orthorhombic Pa3Ru3Ga8 [#71] by DFT (r2SCAN) → formation enthalpy -0.52 eV atom⁻¹